According to PBEsol, a neutral Ti interstitial in Rb2LiTiCl6 (space group P-3m1) (30-atom cell) has a M_tot per cell of 5 μ_B and a largest on-site spin moment of 1.208 μ_B.
According to r2SCAN+D3(BJ), a barium-on-potassium substitution (site 2 of 2) in BiCl6InK2 (space group R3) (on 1 of 8 sublattice sites) has a M_tot per cell of 1 μ_B and a largest on-site spin moment of 0.429 μ_B.
According to r2SCAN, a vanadium-on-zirconium substitution in N2OZr2 (space group Immm) (doped with 25% vanadium, biaxially strained by +3% in the ordered crystal's own (100) plane) has a M_tot per cell of 1 μ_B and a largest on-site spin moment of 0.762 μ_B.
At the PBEsol+SOC level, neutral interstitial gadolinium in CsGdTe4 (space group P4/nbm) (calculated in a cell of 24 atoms) (remark: doubtful) shows a M_tot per cell of 34.21 μ_B, a largest on-site spin moment of 6.740 μ_B and a largest absolute orbital contribution to an atom's magnetic moment of 0.108 μ_B.
At the r2SCAN level, a beryllium-on-lithium substitution in B6CLi (space group Amm2) (on 1 of 8 sublattice sites) (remark: doubtful) shows a M_tot per cell of 0.111 μ_B and a largest on-site spin moment of 0.016 μ_B.
According to r2SCAN, a selenium-on-vanadium substitution in lutetium orthovanadate (space group C2/c) (on 1 of 4 sublattice sites) has a M_tot per cell of 1 μ_B and a largest on-site spin moment of 0.259 μ_B.
At the PBEsol+D3(BJ) level, a neutral gallium-on-phosphorus antisite defect (site 6 of 6) in Al2AsGa2P3 (space group P1) (calculated in a cell of 32 atoms) (remark: doubtful: the moment doesn't fit the electron count, so bands are partly filled on this k-mesh) shows a M_tot per cell of 1.169 μ_B and a largest on-site spin moment of 0.146 μ_B.
According to PBEsol, Ni substituting for Ge in thortveitite-type Sc2Ge2O7 (space group C2/m) (1 in 8) has a M_tot per cell of 4 μ_B and a largest on-site spin moment of 1.948 μ_B.